DFT results

With harmonic transition-state theory on RPBE//rev-vdW-DF2, we obtain for CH3CH2CH3* → CH3CH2CH2* + H* on η2-CuAl(001) (Al/Cu-terminated, axis convention b < c < a) (remark: the reactant is unbound in this method, so this means little) a log10 of the forward rate constant in s⁻¹ (200 °C) of -2.7, a log10 of the forward rate constant in s⁻¹ (300 °C) of -0.1 and a log10 of the forward rate constant in s⁻¹ (400 °C) of 1.6. Calculations on an O atom (bonded to 1 Ga and 2 Zn; to 1 In, 1 Ga and 1 Zn without the defect; 2.97 Å from the defect) at interstitial H (charge -1; as a hydroxyl; nearest metals Ga at 2.3 Å, Zn at 2.4 Å, In at 2.7 Å, Zn at 2.8 Å and In at 2.9 Å) in amorphous In-Ga-Zn oxide (In:Ga:Zn = 5:1:3) with LAK on r²SCAN geometries (remark: such values missed their lab check; a learned potential made the glass; it may ionize in a larger cell; metals trap two of the electrons, and in HSE06 such forms are almost never as stable as charge +1; includes a lasting rearrangement of the glass) yield a quadrupole coupling C_Q of ¹⁷O of 4.07 MHz. Calculations on gaseous Mo(CO)5(PH3)⁻ (doublet, in loosely held pieces, anion of: pentacarbonyl(phosphine)molybdenum) with ωB97X-D3(BJ) yield a Hirshfeld charge on the Mo atom of 0.13 e and a Hirshfeld spin population on the Mo atom of 0.26. Calculations on Cu(CH3) adsorbed on the Al/Cu-terminated (101) surface of θ-CuAl2 with rev-vdW-DF2 (remark: this method missed its lab check) yield a formation energy (against Cu(s), CH4(g) and H2(g)) of 0.53 eV. With ωB97X-D3(BJ), we obtain for the reactant complex of the gas-phase protolysis Al(CH3CH(CH3)O)(CH3)F + HF → Al(CH3CH(CH3)O)F2 + CH4 (S = 0) an entropy at 298 K and 1 bar relative to the separated reactants of -129.7 J/(mol K) and a total Hirshfeld charge on the first reactant's atoms of -0.14 e. With r²SCAN+rVV10//rev-vdW-DF2, we obtain for the reaction Ir(C2H4)2(acac)* → Ir(C2H4)(acac)* + C2H4* on Ir(211) precovered with 2.2 B per nm² (1.82 nm² cell, acac: acetylacetonate) (remark: the same calculation in rev-vdW-DF2 missed its lab check on clean surfaces' barriers; DFT didn't follow the whole path; the clean surface's value is doubtful) an energy of the transition state less that on the clean surface, both relative to the gas of 0.18 eV. Calculations on a C atom (in CH3; bonded to 3 H, and to Si of the surface) of reacted SiMe3Cl (split into C2H6ClSi (on C and Si) and CH3 (on Si)) on 4H-SiC (11-20), clean (adsorbed at a surface density of 0.93 × 10¹⁴ per cm²) with PBEsol ΔSCF on r²SCAN+rVV10 geometries (remark: not checked against measurements; other products may be lower) yield a core-level C 1s binding-energy shift (relative to C bonded to 3 H and Si in gaseous SiMe3Cl) of -1.34 eV. Calculations on an ordered monolayer of the amine C18H39N (R-NH2 → RNH2*, R = octadecyl) on clean RuO2(110) (surface density 2.55 molecules per nm², 1 in each cell) with optB88-vdW on rev-vdW-DF2 geometries (remark: not checked against measurements; r2SCAN+rVV10's magnetism here may be an artefact; without spin, though the layer may be magnetic) yield a reaction energy per molecule (from the uncoated surface and the gas, negative if favourable) of -4.23 eV.